Computed values

Within GGA-PBE, the (1 1 1) body-centered cubic Nb surface (5.7 Å thick film) is found to have a mean density of states in a window of roughly ±0.2 eV centred on E_F of 0.870 states/eV per atom.
the (1 1 0) fluorite-type Al2Cu surface (12.2 Å thick film) was studied in PBE+D4 (remark: doubtful), where its mean density of states in a window of roughly ±0.2 eV centred on E_F equals 0.341 states/eV per atom.
The (001) surface of Ta2WSi6 (space group C222) (19.6 Å film) was studied in r²SCAN, where its mean density of states in a window of roughly ±0.2 eV centred on E_F equals 0.459 states/eV per atom.
A slab cut parallel to the (001) plane of GeHfV (thickness t ≈ 7 Å (ordered-cell indices), Ga substitution at the outermost Ge sites) was studied in MS2, where its mean density of states in a window of roughly ±0.2 eV centred on E_F equals 0.557 states/eV per atom.
A slab cut parallel to the (110) plane of AuPd (roughly 10 Å in thickness, corresponding to a {100} face of the cubic parent) was studied in LDA (remark: doubtful), where its mean density of states in a window of roughly ±0.2 eV centred on E_F equals 0.865 states/eV per atom.
A nanosheet of SeTeTi (space group P3m1, trigonal) (1L) was studied in PBE+D3(BJ), where its mean density of states in a window of roughly ±0.2 eV centred on E_F equals 0.447 states/eV per atom.
The (100) surface of TiNbSi4 (space group Pmma) (7.1 Å film) was studied in GGA-PBEsol, where its mean density of states in a window of roughly ±0.2 eV centred on E_F equals 0.451 states/eV per atom.
Within GGA-PBEsol, FeB-type NiY (space group Pnma, orthorhombic) (remark: doubtful: the k-mesh, or the interpolation on it, may be too coarse) is found to have a mean density of states in a window of roughly ±0.2 eV centred on E_F of 0.748 states/eV per atom.